Simulation summary

We ran r2SCAN+rVV10 on I-covered Cu(110) at a coverage of 11.2 I atoms/nm², starting from the clean surface (0.72 nm² surface cell) (remark: a rebuilt layer, which a real surface needn't reach; from a provisional projection) and found that its initial mean ICOHP of intact Cu–Cu backbonds, surface Cu later bonded to 1 added I is -0.84 eV and its mean ICOHP of the intact Cu–Cu back bonds after modification, for surface Cu bonded to 1 added I is -0.85 eV.